Task: estimate the r2SCAN+rVV10 result for Y2CdCl8 in #12.
Answer: electron effective mass along the b axis 0.88 mₑ, electron effective mass m_e* at 3° from c 7.3 mₑ and effective mass of electrons at an angle of 3° to the normal of the (100) plane 9.8 mₑ

Task: estimate the DFT (r2SCAN) result for Cs4Hg3F10 in #139.
Answer: conduction-band effective mass parallel to the ab plane 0.43 mₑ and effective mass of electrons along the crystallographic c axis 1.2 mₑ